compound, functional, result
"Se for Ge in the film (site 16, with 8 Ti as neighbours) at a contact of amorphous Ti0.50(Si,Ge)0.50 on Si0.5Ge0.5, wide sample 2", "r2SCAN (VASP, relaxed)", dopant segregation energy referenced to the bulk -2.56 eV; ΔSBH for electrons 0.0159 eV; ΔV on dopant incorporation 0.319 Å³
atomic oxygen on the Re monolayer supported on W(110), "r2SCAN (VASP, four layers)", adsorption energy E_ads of O at 1/4 monolayer -3.57 eV; perpendicular O vibrational frequency at 1/4 ML 507 1/cm
a Σ11(113) grain boundary in Rh with H in hole 1, "LDA (SIESTA, on a learned potential's structure, single-ζ)", specific resistance AR 0.2387 fΩ m²
4-fold supercell of the Cu Σ27(115) boundary doped interstitially with S at site 1, PET-MAD (a learned potential), segregation energy per defect -0.282 eV; grain boundary energy (GBE) 0.711 J/m^2; excess volume Vex 0.442 Å
"S migration along the Si⁰-Si¹⁺-PH path with PH replacing O at the Si(111)/SiO2 interface (model E, entry 21, Si-Si bond length 2.38 Å, Si-O-Si bond angle 127°)", "r2SCAN (VASP, relaxed)", final-state energy relative to the initial state of the hop 0.509 eV; diffusion barrier 2.30 eV
O/Nb(110) after exposure to 300 L of O2 at 600 K, kinetic Monte Carlo on r2SCAN (our DFT code), O_ads coverage 0.99 ML
"P for Si in plane 3 (site 1, with 4 Si as neighbours) at a contact of amorphous Co0.50Si0.50 on Si, sample 3", "a tunnelling model on HSE06 (our DFT code, unrelaxed)", log₁₀(ρc in Ω·cm²) -9.47
Σ13(510) boundary in molybdenum with carbon atoms occupying interstices 2 and 3, PET-MAD (a learned potential), segregation energy per defect -0.823 eV; grain boundary energy (GBE) 0.641 J/m^2; excess volume Vex 0.607 Å
Σ5 (210) coincidence site lattice (CSL) boundary in Ir, r²SCAN, grain boundary energy (GBE) 1.62 J/m^2; excess volume Vex 0.393 Å; specific resistance AR 0.4867 fΩ m²
a (10-12) grain boundary in Ru with its tight atom taken out, "r2SCAN (our DFT code, on a learned potential's structure)", specific resistance AR 0.4682 fΩ m²
"Si²⁺–N_O–Ge_Si jump of B across site 26 (Ge on the Si⁴⁺ site, ∠Si–O–Si = 153°) in model B of the Si(001)/SiO2 interface at a strain of +7.5%", PET-MAD (a learned potential), final-state energy relative to the initial state of the hop -0.261 eV; diffusion barrier 1.85 eV
O/Hf/Zr/Hf(0001) at +2% strain, the mean of r2SCAN and BEEF-vdW, adsorption energy E_ads of O at 1/4 monolayer -6.36 eV; change in surface work function upon adsorption of 1/4 ML -0.25 eV; layer inversion energy for the two outermost layers under adsorbed oxygen 0.033 eV/atom
"Al-on-Si defect in atomic layer 2 (site 1, next to 4 Si atoms) of the Si/amorphous Ti0.50Si0.50 junction, sample 14", "HSE06 (our DFT code, unrelaxed)", dopant segregation energy referenced to the bulk -1.02 eV; ΔSBH for electrons 0.250 eV
a (11-21) grain boundary in Ru with O in hole 1 and C in hole 3, PET-MAD (a learned potential), segregation energy per defect -0.188 eV; excess volume Vex 0.691 Å
O/W/Os/W(110) at -2% strain, PET-MAD (a learned potential), adsorption energy E_ads of O at 1/4 monolayer -5.89 eV; differential adsorption energy of oxygen on going from 1/4 to 1/2 monolayer -4.74 eV; differential adsorption energy of oxygen on going from 1/2 to 1 monolayer -4.59 eV; perpendicular O vibrational frequency at 1/4 ML 521 1/cm
"antimony dopant replacing germanium at site 5 of atomic plane 4 (coordinated by 3 Ge and 1 Si) at the interface between Si0.5Ge0.5 and amorphous Ti0.50(Si,Ge)0.50, wide sample 6", HSE06 + spin-orbit coupling, dopant segregation energy referenced to the bulk -0.81 eV; ΔSBH for electrons -0.510 eV
O2 with 1/4 ML coadsorbed O on a single-layer Cd film on W(110), PET-MAD (a learned potential), "Ea for O2 dissociation 0.00 eV; E_ads(O2, dissociative) -5.28 eV"
Σ5(210) cobalt grain boundary with silicon segregated to interstitial site 1 in a 2-fold supercell, PET-OMATPES (a learned potential), segregation energy per defect -0.829 eV; grain boundary energy (GBE) 1.03 J/m^2; excess volume Vex 0.580 Å
"germanium jump from O-site NH via Si⁴⁺ to O, around site 1 (Si-O-Si bond angles 118° and 132°) in model A of the Si(001)/SiO2 interface", PET-MAD (a learned potential), final-state energy relative to the initial state of the hop -0.543 eV; diffusion barrier 0 eV
Ru (10-13) GB with C at both interstitial site 1 and the large-volume substitutional site, PET-MAD (a learned potential), segregation energy per defect 0.113 eV; excess volume Vex 0.765 Å
"N migration along O-Si⁴⁺-O in a-SiO2 under +4.5% strain (model A, around site 59, Si-O-Si angles 133° and 174°)", "PET-MAD (a learned potential, repeats: 2x2x1)", defect formation energy relative to the atom in c-Si 3.31 eV; final-state energy relative to the initial state of the hop 0.899 eV
"a Σ3(112) grain boundary in Mo with S for its roomy atom and S for its tight atom, in a 5-fold cell", PET-MAD (a learned potential), segregation energy per defect -0.712 eV; grain boundary energy (GBE) 0.219 J/m^2; excess volume Vex 0.511 Å
O/W/W/V(110), PET-MAD (a learned potential), adsorption energy E_ads of O at 1/4 monolayer -4.65 eV; differential adsorption energy of oxygen on going from 1/4 to 1/2 monolayer -4.76 eV; differential adsorption energy of oxygen on going from 1/2 to 1 monolayer -4.16 eV; perpendicular O vibrational frequency at 1/4 ML 548 1/cm
"P-doped a-Ti0.50Si0.50/Si contact sample 17 (dopant on Si site 4, layer 2, coordination: 3 Ti + 3 Si)", a tunnelling model on HSE06 + spin-orbit coupling, log₁₀(ρc in Ω·cm²) -9.14
Cu Σ13(510) grain boundary, PET-MAD (a learned potential), grain boundary energy (GBE) 0.93 J/m^2; excess volume Vex 0.214 Å
Σ3(111) GB in W with interstitial B at site 1 in a 2× supercell, "r2SCAN (our DFT code, relaxing)", segregation energy per defect -3.18 eV; grain boundary energy (GBE) 1.16 J/m^2; excess volume Vex 0.447 Å
(20-21) boundary between ruthenium grains with interstitial oxygen impurities in cavities 1 and 3, PET-MAD (a learned potential), segregation energy per defect -1.28 eV; grain boundary energy (GBE) -0.886 J/m^2; excess volume Vex 0.620 Å
"substitutional Sb on Si site 4 (1 Ni, 2 Ge and 2 Si neighbors) in plane 2 of the amorphous Ni0.50(Si,Ge)0.50/Si0.5Ge0.5 interface (sample 4)", "a tunnelling model on r2SCAN (VASP, relaxed)", log₁₀(ρc in Ω·cm²) -9.13
oxygen adlayer on Re(0001) with the second metal layer replaced by Cu, PET-MAD (a learned potential), adsorption energy E_ads of O at 1/4 monolayer -5.14 eV; differential adsorption energy of oxygen on going from 1/4 to 1/2 monolayer -4.60 eV; differential adsorption energy of oxygen on going from 1/2 to 1 monolayer -4.20 eV; perpendicular O vibrational frequency at 1/4 ML 522 1/cm
Cu Σ5(210) GB + C_i (site 2) + S_Cu (loose site), r²SCAN, segregation energy per defect -0.38 eV; grain boundary energy (GBE) 0.156 J/m^2; excess volume Vex 2.06 Å; specific resistance AR 0.8646 fΩ m²
"P for Si in the film (site 7, with 3 Ti, 2 Ge and 1 Si as neighbours) at a contact of amorphous Ti0.33(Si,Ge)0.67 on Si0.5Ge0.5, sample 3", "PET-MAD (a learned potential, unrelaxed)", dopant segregation energy referenced to the bulk -1.04 eV
"C diffusion hop along (NH)_O–Si⁴⁺–(NH)_O in Si(001)/SiO2 interface model A at a strain of -5.0% (around site 4, ∠Si–O–Si = 126° and 162°)", PET-MAD (a learned potential), final-state energy relative to the initial state of the hop 0.867 eV; diffusion barrier 3.67 eV